Crystal	Symmetry	Case	Functional	Remark	Theoretical gap between filled and empty levels [eV]	Net spin moment of the cell [μB]	Largest spin moment on one atom [μB]
ordered CuGa0.5Al0.5O2	C2/m	neutral interstitial H, +2.4% biaxial strain in the (10-10) plane, 32-atom supercell	r²SCAN0	doubtful: the moment doesn't fit the electron count, so bands are partly filled on this k-mesh	0.000	0.778	0.217